Calculated properties

* TiCu4As2P2 (R-3m, rhombohedral): r2SCAN+rVV10 V/N 15 Å3/atom